First-principles data

Compound, Space group, System, Method, Computed band gap [eV], experiment
Fe2Ni, P-3m1, +1.5% biaxial strain in the (10-10) plane, revPBE, 0.00, -
C15 NbCo2, Fd-3m, -1% biaxial strain in the (001) plane, GGA-PBEsol, 0.00, "unstrained NbCo2 (MgCu2 type, Fd-3m): band gap = 0 eV (a metal, no gap)"
AlB₅As₆, "Amm2, no. 38", under an applied pressure of 1 GPa, GFN1-xTB (tight binding), 0.00, -
cadmium aluminate, "R3m, no. 160", -, GGA-PBEsol, 2.28, -
Ga₄TeSe₂S, "R3m, no. 160", -, PBE+D3(BJ), 0.54, -
lead scandium tantalate, "P4/mmm, no. 123", -, DFT-LDA, 1.87, -
CrTeO₆, "P4mm, no. 99", -, SCAN, 0.00, -
Ag₃Cu₃Sn₂, "Pmm2, no. 25", -, PBE+D3, 0.00, -
W₃MoO₁₂, "P4, no. 75", "-3% (001) biaxial strain, out-of-plane dimension fixed", HSE06@PBE, 2.61, -
VSe2, P-3m1, +0.75% biaxial strain in the (0001) plane, PBE+D3(BJ), 0.00, -
Li₃Cu₄NbO₈, "C2/m, no. 12", uniaxial strain ε = -1.2% along [001], GGA-PBEsol, 0.00, -
Pb₄SnS₄Te, "R3m, no. 160", uniaxial strain ε = +3% along [010], LDA (VWN), 0.00, -